Calculated properties

SiOCH model surface of methylated a-SiO2 (2.8 Si-CH3/nm², 1.4 OH/nm²), reaction O-H* + MoCl5 → O-MoCl4* + HCl at a full inhibitor layer of butylphosphonic acid (bound by BuPO3H2 + OH* → PC4H10O3* + H2O; 0.7 per nm²), 1.45 nm² periodic slab model | HSE06-D3(BJ)//r2SCAN+rVV10 (remark: not checked against measurements; one patch of a glass that a learned potential made; the slab may have a lower form) | transition-state energy (relative to the separated reactants): 1.56 eV | activation barrier (from the adsorbed state): 3.07 eV | shift of the transition-state energy by the inhibitor (inhibited less uninhibited surface, each at its best site): 1.78 eV | reaction energy (from the separated reactants to the adsorbed products): 0.36 eV | reaction energy (from the separated reactants to the separated products): 0.74 eV
clean (0001) facet of Ru, reaction HfCl4 → HfCl3* + Cl* at a full inhibitor layer of aniline (bound by aniline → C6H6N* + ½ H2; 1.9 per nm²), less one molecule per cell,, 1.57 nm² periodic slab model | r2SCAN+rVV10 (remark: not checked against measurements) | transition-state energy (relative to the separated reactants): -2.85 eV | activation barrier (from the adsorbed state): 0.60 eV | shift of the transition-state energy by the inhibitor (inhibited less uninhibited surface, each at its best site): -0.03 eV | reaction energy (from the separated reactants to the adsorbed products): -3.00 eV
amorphous HfO2 with 6.7 OH per 100 Å² of surface, reaction O-[C5H13O2Si]* + MoO2Cl2 → O-MoO2Cl* + [C5H13O2Si]Cl* at a full inhibitor layer of trimethoxy(propyl)silane (bound by Si(nPr)(OMe)3 + H* → SiC5H13O2* + CH4O; 2.5 per nm²), less one molecule per cell,, 1.19 nm² periodic slab model | HSE06-D3(BJ)//r2SCAN+rVV10 (remark: not checked against measurements; one patch of a glass that a learned potential made) | transition-state energy (relative to the separated reactants): -0.10 eV | activation barrier (from the adsorbed state): 1.54 eV | reaction energy (from the separated reactants to the adsorbed products): -1.09 eV
amorphous Al2O3 with 7.2 OH per 100 Å² of surface, reaction O-[C3H9Si]* + HfCl4 → O-HfCl3* + [C3H9Si]Cl at a full inhibitor layer of (dimethylamino)trimethylsilane (bound by SiMe3(NMe2) + H* → SiC3H9* + C2H7N; 2.7 per nm²), less one molecule per cell,, 1.11 nm² periodic slab model | rev-vdW-DF2//r2SCAN+rVV10 (remark: not checked against measurements; one patch of a glass that a learned potential made; the slab has a lower form) | transition-state energy (relative to the separated reactants): 0.11 eV | activation barrier (from the adsorbed state): 1.69 eV | reaction energy (from the separated reactants to the adsorbed products): -1.21 eV | reaction energy (from the separated reactants to the separated products): -0.51 eV
bare Cu(111), reaction HfCp(NMe2)3 → C11H22HfN3* + H* (by C-H scission; HfCp(NMe2)3 = (cyclopentadienyl)tris(dimethylamido)hafnium) at a full inhibitor layer of aniline (bound by aniline → C6H6N* + ½ H2; 5.4 per nm²), 1.48 nm² cell | rev-vdW-DF2//r2SCAN+rVV10 (remark: not checked against measurements; a surface atom is drawn up, over an unknown barrier; from a constrained structure, not a true saddle) | transition-state energy (relative to the separated reactants): 2.58 eV | activation barrier (from the adsorbed state): 3.11 eV | shift of the transition-state energy by the inhibitor (inhibited less uninhibited surface, each at its best site): 2.92 eV
fluorine-doped silicate glass (SiOF) with 7 at% F (Si36F8O68 supercell), reaction Si-F + HCl → Si-Cl + HF of one molecule with one Si-F bond, mean value for 3 representative bonds | PBE0-D3(BJ) on r2SCAN+rVV10 geometries (remark: barely checked against measurements; the glass is a bond-switching model; probably about 0.2 eV too low, to judge by coupled cluster on molecules) | transition-state energy (relative to the free gas and the empty glass): 1.65 eV | activation barrier (from the molecule's lowest state beside the bond): 1.99 eV
amorphous Ta2O5 with 4.7 OH per 100 Å² of surface, reaction [C4H9O3P]H* + Ru(EtCp)2 → [C4H9O3P]Ru(EtCp)* + EtCpH (Ru(EtCp)2 = bis(ethylcyclopentadienyl)ruthenium) at a full inhibitor layer of butylphosphonic acid (bound by BuPO3H2 + OH* → PC4H10O3* + H2O; 4.7 per nm²), 1.27 nm² periodic slab model | HSE06-D3(BJ)//r2SCAN+rVV10 (remark: not checked against measurements; from a constrained structure, not a true saddle; one patch of a glass that a learned potential made; the slab has a lower form) | transition-state energy (relative to the separated reactants): 5.74 eV | activation barrier (from the adsorbed state): 6.42 eV
hydroxylated m-ZrO2(-111) with 4.5 × 10¹⁴ bridging OH/cm², reaction O-[C4H12NSi]* + Ru(EtCp)2 → O-Ru(EtCp)* + [C4H12NSi]EtCp* (Ru(EtCp)2 = bis(ethylcyclopentadienyl)ruthenium) at a full inhibitor layer of bis(dimethylamino)dimethylsilane (bound by SiMe2(NMe2)2 + H* → SiC4H12N* + C2H7N; 2.3 per nm²), less one molecule per cell,, 1.33 nm² periodic slab model | r2SCAN+rVV10 (remark: not checked against measurements; from a constrained structure, not a true saddle) | transition-state energy (relative to the separated reactants): 5.70 eV | activation barrier (from the adsorbed state): 6.88 eV
amorphous Si3N4 with 4.3 NH2 and 4.3 NH per nm², reaction N-H* + Ru(tmm)(CO)3 → N-Ru(CO)3(tmm·H)* (Ru(tmm)(CO)3 = tricarbonyl(trimethylenemethane)ruthenium) at a full inhibitor layer of hexafluoroacetylacetone (enol) (bound by Hhfac + NH2* → C5HO2F6* + NH3; 1.7 per nm²), less one molecule per cell,, 1.16 nm² cell | HSE06-D3(BJ)//r2SCAN+rVV10 (remark: not checked against measurements; its edge-sharing tetrahedra may be unusually reactive; one patch of a glass that a learned potential made; the slab has a lower form) | transition-state energy (relative to the separated reactants): 0.39 eV | activation barrier (from the adsorbed state): 1.21 eV | shift of the transition-state energy by the inhibitor (inhibited less uninhibited surface, each at its best site): 0.04 eV | reaction energy (from the separated reactants to the adsorbed products): -0.45 eV
amorphous hydrogenated silicon carbide (a-SiC:H) containing 42 at.% hydrogen (Si40C44H60 model), reaction Si-Si + NH3 → Si-NH2 + H-Si of one molecule with one Si-Si bond, at one 2.39 Å bond picked for a low transition state, with the attacked Si bonded to 2 C and 2 Si, and the leaving Si to 1 H, 2 C and 1 Si at angles of 98°, 116° and 116° to the bond | r2SCAN on r2SCAN+rVV10 geometries (remark: barely checked against measurements; the glass is a bond-switching model; probably about 0.2 eV too low, to judge by coupled cluster on molecules) | transition-state energy (relative to the free gas and the empty glass): 1.69 eV | activation barrier (from the molecule's lowest state beside the bond): 1.47 eV
bare Pt(111), reaction RuCp2 → C10H9Ru* + H* (by C-H scission; RuCp2 = bis(cyclopentadienyl)ruthenium), 1.07 nm² cell | optB88-vdW//r2SCAN+rVV10 (remark: r2SCAN+rVV10 missed its lab check on barriers; a higher saddle may lie on the way; its electronic state is in doubt) | transition-state energy (relative to the separated reactants): -0.78 eV
clean (110) facet of W, reaction C6H18NSi2* + H2O → SiMe3(NHSiMe3) + OH* at a full inhibitor layer of hexamethyldisilazane (bound by SiMe3(NHSiMe3) → Si2C6H18N* + ½ H2; 2.0 per nm²), 1.48 nm² periodic slab model | optB88-vdW//r2SCAN+rVV10 (remark: r2SCAN+rVV10 missed its lab check on layers' densities and losses; a higher saddle may lie on the way; some of the layer's molecules broke further as it was packed) | transition-state energy (relative to the separated reactants): 0.03 eV
clean (100) surface of TiN, reaction Ru(PhEt)(Et-chd) → Ru(PhEt)* + Et-chd* (Ru(PhEt)(Et-chd) = (1-ethyl-1,4-cyclohexadiene)(ethylbenzene)ruthenium) at a full inhibitor layer of butylphosphonic acid (bound by BuPO3H2 → PC4H10O3* + ½ H2; 5.6 per nm²), 1.78 nm² periodic slab model | rev-vdW-DF2//r2SCAN+rVV10 (remark: not checked against measurements; a structure isn't fully relaxed; a surface atom is drawn up, over an unknown barrier; from a constrained structure, not a true saddle; its electronic state is in doubt) | transition-state energy (relative to the separated reactants): 10.78 eV | activation barrier (from the adsorbed state): 11.24 eV | shift of the transition-state energy by the inhibitor (inhibited less uninhibited surface, each at its best site): 10.39 eV
amorphous TiO2 with 4.1 OH per 100 Å² of surface, reaction MoCl5 → MoCl4* + Cl* at a full inhibitor layer of acetic acid (bound by AcOH + OH* → C2H3O2* + H2O; 4.1 per nm²), less one molecule per cell,, 1.46 nm² periodic slab model | r2SCAN+rVV10 (remark: not checked against measurements; one patch of a glass that a learned potential made) | transition-state energy (relative to the separated reactants): -0.36 eV | activation barrier (from the adsorbed state): 0.87 eV | shift of the transition-state energy by the inhibitor (inhibited less uninhibited surface, each at its best site): 1.05 eV | reaction energy (from the separated reactants to the adsorbed products): -0.73 eV
clean (110) facet of Mo, reaction Mo(PhEt)2 → Mo(PhEt)* + PhEt* (Mo(PhEt)2 = bis(ethylbenzene)molybdenum) at a full inhibitor layer of 3-hexyne (bound by hexyne → C6H9* + ½ H2; 3.3 per nm²), 1.54 nm² periodic slab model | r2SCAN+rVV10 (remark: not checked against measurements; a structure isn't fully relaxed; a surface atom is drawn up, over an unknown barrier; from a constrained structure, not a true saddle; its electronic state is in doubt; the inhibitors move aside, over an unknown barrier) | transition-state energy (relative to the separated reactants): 7.92 eV | shift of the transition-state energy by the inhibitor (inhibited less uninhibited surface, each at its best site): 11.18 eV
a-SiOCN containing 11 at.% H (Si40O40N18C10H14 cell), reaction Si-O + H2O → Si-OH + H-O of one molecule with one Si-O bond, one site selected for low final-state energy, d(Si–O) = 1.67 Å, ∠Si–O–Si = 172°, attacked Si with 3 O and 1 C neighbors, leaving O with 2 Si | r2SCAN+rVV10 (remark: barely checked against measurements; the glass is a bond-switching model; probably about 0.2 eV too low, to judge by coupled cluster on molecules) | transition-state energy (relative to the free gas and the empty glass): 0.99 eV | activation barrier (from the molecule's lowest state beside the bond): 1.60 eV
native copper oxide modeled as Cu2O(100) with 5.6 bridging OH nm⁻², reaction [C2H5O]* + Ru(EtCp)2 → EtCp* + [C2H5O]Ru(EtCp) (Ru(EtCp)2 = bis(ethylcyclopentadienyl)ruthenium) at a full inhibitor layer of ethanol (bound by EtOH + OH* → C2H5O* + H2O; 5.6 per nm²), less one molecule per cell,, 1.43 nm² periodic slab model | r2SCAN+rVV10 (remark: not checked against measurements; from a constrained structure, not a true saddle) | transition-state energy (relative to the separated reactants): 3.70 eV | activation barrier (from the adsorbed state): 4.47 eV
a-SiCN:H with 39 at.% H (modeled as Si36N22C28H54), reaction Si-N + HCl → Si-Cl + H-N of one molecule with one Si-N bond, at one 1.77 Å bond picked for a low transition state, with the attacked Si bonded to 1 H, 1 N and 2 C, and the leaving N to 1 H and 2 Si at angles of 114° and 121° to the bond | r2SCAN+rVV10 (remark: barely checked against measurements; the glass is a bond-switching model; probably about 0.2 eV too low, to judge by coupled cluster on molecules; the highest of 2 saddles; a higher saddle may lie on the way) | transition-state energy (relative to the free gas and the empty glass): -0.16 eV | activation barrier (from the molecule's lowest state beside the bond): 0.24 eV